Calculated properties

ordered InGa<sub>0.5</sub>Al<sub>0.5</sub>S<sub>3</sub> (R3, No. 146) by GGA-PBE → enthalpy of formation -0.63 eV/atom